First-principles data

Compound, Symmetry, Case, Functional, Result
MnAl (manganese aluminum), Pm3̄m, "(110) surface, slab thickness = 14.4 Å", r²SCAN+rVV10, surface energy 1.68 J/m2
Zn₈S₂TeSe₅, Pm, -, hybrid DFT (HSE06), calculated band gap 1.91 eV
GaZn₂PN₄, I4̄, "(100) surface, slab thickness = 8.9 Å", vdW-DF2, calculated smallest direct gap 0.603 eV
IrSc₂O₆, P4₂/mnm, "(001) surface, slab thickness = 9.3 Å", HSEsol+SOC, density of states within about 0.2 eV of the Fermi level 0.278 states/eV per atom
MoWNbTa, P4mm, "(110) surface, slab thickness = 9.0 Å", DFT (r2SCAN), calculated band gap 0.00 eV
Ga₄RhLaGe₂, P4/mmm, -, hybrid DFT (HSE06), elastic constant C44 39.18 GPa; longitudinal speed of sound in a polycrystal 4.257 km/s
Na2CrO4, I-42m, "(100) surface, 8.3 Å film", hybrid DFT (HSE06), surface energy 0.29 J/m2
FeGeO3 clinopyroxene, C2/c, "(001) surface, 5.0 Å film", DFT (r2SCAN), largest spin moment on one atom 3.435 μB